First-principles data

Li7Sn2 (Cmmm), +0.5% uniaxial strain along [010] by LDA -> density of states N(E) averaged over approximately EF ± 0.4 eV 0.166 states/eV per atom
monoclinic Mo2 Nb1 S8 Ta1 (Pm, no. 6) by rev-vdW-DF2 -> density of states N(E) averaged over approximately EF ± 0.4 eV 0.514 states/eV per atom
tetragonal Cu1 Li1 Sb6 Zr4 (I-42m, no. 121), -2% uniaxial strain along [110] by PBEsol -> density of states N(E) averaged over approximately EF ± 0.4 eV 0.560 states/eV per atom, uniaxial stress (+ tensile, − compressive) -1.543 GPa
orthorhombic Mo2 Nb1 Ni12 Ta1 (Pmm2, no. 25), -2.25% biaxial strain in the (001) plane by PBEsol -> density of states N(E) averaged over approximately EF ± 0.4 eV 0.648 states/eV per atom
orthorhombic Hf1 Si8 Ti3 (C222, no. 21), -1% biaxial strain in the (001) plane by PBEsol -> density of states N(E) averaged over approximately EF ± 0.4 eV 0.326 states/eV per atom, elastic strain energy 3.804 meV atom⁻¹, average in-plane normal stress (+ tensile, − compressive) -3.909 GPa
WMo2N3 (P-3m1), +1.6% biaxial strain in the (0001) plane by LAK -> density of states N(E) averaged over approximately EF ± 0.4 eV 0.451 states/eV per atom
trigonal Al1 In1 N6 Sb4 (P3m1, no. 156), on the lattice of InGa4AlN6 by PBEsol -> density of states N(E) averaged over approximately EF ± 0.4 eV 0.221 states/eV per atom
monoclinic Ag1 As4 Cu3 S4 (Pm, no. 6), -3% biaxial strain in the (001) plane by PBEsol -> density of states N(E) averaged over approximately EF ± 0.4 eV 0.100 states/eV per atom, elastic strain energy 14.34 meV atom⁻¹, average in-plane normal stress (+ tensile, − compressive) -3.855 GPa
tetragonal Fe1 Mn2 Pd9 (P4/mmm, no. 123), on the lattice of Mn2FeNi9 by PBE -> density of states N(E) averaged over approximately EF ± 0.4 eV 0.787 states/eV per atom, near-EF spin polarization 13.01 %, maximum local spin moment 3.332 μB
hexagonal Co9 Ir1 Rh2 (P-62m, no. 189), +1.5% biaxial strain in the (0001) plane by PBEsol (remark: doubtful: the average over energy may be far from the value at the Fermi level itself, and can even change the other way) -> density of states N(E) averaged over approximately EF ± 0.4 eV 1.167 states/eV per atom
monoclinic Se8 Ta1 Zr3 (P2/m, no. 10) by SCAN (remark: doubtful: the average over energy may be far from the value at the Fermi level itself, and can even change the other way) -> density of states N(E) averaged over approximately EF ± 0.4 eV 0.266 states/eV per atom
As (Pm-3m) by r2SCAN+D3(BJ) -> density of states N(E) averaged over approximately EF ± 0.4 eV 0.387 states/eV per atom